compound; symmetry; system; theory; remark; surface energy γ [J/m^2]
Ta3Ga2N; P4132; (001) surface, 7.0 Å film; PBEsol; -; 2.46
AlAgO2; I-42d; (110) facet, 5.2 Å film; r2SCAN+D3(BJ); doubtful: it includes the strain energy of another functional's geometry; 1.69
Ga2Al3P5; C2; (100) surface, 8.6 Å film; HSE06; -; 1.61
Sc3SeS2; Immm; (001) facet, 16.7 Å film; r2SCAN+SOC; -; 1.29
Ca2CdSb2; Cmc21; (100) surface, 9.2 Å film; PBEsol+D3(BJ); doubtful: it includes the strain energy of another functional's geometry; 1.08
GaZnSr; Imm2; (100) facet, 9.2 Å film; PET-MAD-S 1.6 (machine-learned potential); -; 0.90
BaCaSb; P4/nmm; (100) surface, 4.9 Å film; r2SCAN+D3(BJ)+SOC; -; 0.47
Nb8In; I4/mmm; (100) surface, 19.7 Å film; HSE06; doubtful: it includes the strain energy of another functional's geometry; 2.64
SrAg2GaSi; I4mm; (100) surface, 4.4 Å film; HISS; doubtful: it includes the strain energy of another functional's geometry; 0.89
AlCuIrTi; F-43m; (110) facet, 10.7 Å film; r2SCAN+D3(BJ)-ATM; -; 2.13
Ir6Ta7; R-3m; (10-11) facet, 8.9 Å film; r2SCAN+SOC; doubtful: it includes the strain energy of another functional's geometry; 2.99
SrPd2Ge2; I4/mmm; (100) surface, 4.4 Å film; r2SCAN+rVV10; doubtful: it includes the strain energy of another functional's geometry; 1.12
Ba2SeH2; P-3m1; (10-11) facet, 13.9 Å film; PET-OMat-S (machine-learned potential); -; 0.58
TaPt2; I4/mmm; (110) surface, 4.8 Å film; r2SCAN+SOC; doubtful: it includes the strain energy of another functional's geometry; 1.88
V2Al2O7; C2/c; (001) facet, 4.8 Å film; PBEsol; -; 1.42
Sn3GaPt2Ca2; Cm; (010) facet, 4.4 Å film; r2SCAN; -; 0.93
FeSbTe; P21/c; (001) facet, 5.9 Å film; r2SCAN; doubtful: it includes the strain energy of another functional's geometry; 0.44
CsKS; P4/nmm; (100) surface, 7.6 Å film; LDA; doubtful: it includes the strain energy of another functional's geometry; 0.32
SrLaAgSe3; P21/m; (100) surface, 15.3 Å film; WC; doubtful: it includes the strain energy of another functional's geometry; 0.79
HfPtPd2; Cmcm; (001) surface, 6.9 Å film; HSE06; doubtful: it includes the strain energy of another functional's geometry; 1.67
scheelite-type ScVO4; I41/a; (101) surface, 8.8 Å film; HISS; doubtful: it includes the strain energy of another functional's geometry; 0.88
Al3Ag4; C2/m; (110) facet, 8.3 Å film; HSE12s; doubtful: it includes the strain energy of another functional's geometry; 0.93
Au2Cu8Si; C2/m; (100) surface, 12.7 Å film; r2SCAN; -; 1.45
Al3Ni2Ta; P4/mmm; (110) facet, 6.1 Å film; r2SCAN; -; 2.03